Calculated properties

crystal; space group; case; functional; remark; result
Hf3TaS2Se6; P2/m; neutral Hf vacancy (next to 4 S and 2 Se), 36-atom cell, from the pure elements; SevenNet-0 (machine-learned potential); doubtful: it includes the strain energy of another functional's geometry; formation energy 5.3 eV
Ti6CuTeSe; P-6; -; DFT-PBEsol; -; V/N 16 Å³/atom
Ta5Fe; P4/mmm; (110) slab, d_slab = 4.5 Å; HISS; -; calculated E_g 0.0 eV
TbAg2Si2; I4/mmm; -; PBEsol+SOC; -; "mean density of states in a window of roughly ±0.2 eV centred on E_F 1.738 states/eV per atom; max. atomic spin moment m_s 5.641 μ_B; largest orbital moment magnitude on any atom 1.742 μ_B"
ytterbium hexaboride; Pm-3m; (110) slab, d_slab = 11.6 Å; DFT-PBEsol; -; specific surface energy 3.3 J/m²
Sr2MgRh4As3; C222; Ga substituting for As (4-fold site), 1 in 9; DFT-r2SCAN; -; mean density of states in a window of roughly ±0.4 eV centred on E_F 0.531 states/eV per atom
Y3Sc2GaN6; Cm; neutral Sc antisite on the Y site (site 2 of 3), 36-atom supercell, referenced to the pure elements; DFT-HSE06; doubtful: it includes the strain energy of another functional's geometry; formation energy -0.2 eV
ZrPd2Cu; Pmmn; -; DFT-r2SCAN; -; "unit cell dimension a 4.590 Å; unit-cell parameter b 5.570 Å; unit-cell edge length c 4.862 Å"
SrAu3Sn2; C2/m; -; DFT-r2SCAN; -; "unit cell dimension a 17.13 Å; unit-cell parameter b 4.863 Å; unit-cell edge length c 6.861 Å; density 10.94 g/cm³; mean nearest-neighbour distance 2.826 Å; conventional-cell β 103.3 degrees"
RbAgInCl6; C2; (100) slab, d_slab = 6.9 Å; DFT-r2SCAN; -; specific surface energy 0.1 J/m²
Pt2Pd; I4/mmm; -; DFT-r2SCAN; -; "unit cell dimension a 2.781 Å; unit-cell edge length c 11.74 Å; density 18.16 g/cm³; mean nearest-neighbour distance 2.769 Å; shortest interatomic contact 2.769 Å"
ScHf3Ir12; P4/mmm; neutral Ir-site vacancy (site 4 of 5), 32 atoms per supercell; DFT-PBEsol; -; mean density of states in a window of roughly ±0.4 eV centred on E_F 0.832 states/eV per atom
MoVC2; -; (10-10) thin film, around 10 angstroms thick, outermost carbon swapped out for silicon; HISS; -; calculated E_g 0.0 eV
RuIr; I41/amd; Au substituting for Ir, 1 in 16; DFT (LDA); doubtful: it includes the strain energy of another functional's geometry; substitution energy E_sub 1.4 eV
SrCuInSe3; P2_1/m; -; DFT-PBEsol; -; ΔE_f -0.9 eV atom⁻¹
HfTiSe4; C2/m; sheet, 2 layers; r2SCAN+rVV10; doubtful: the gap is so narrow that the bands may be crossed or inverted; calculated E_g 0.1 eV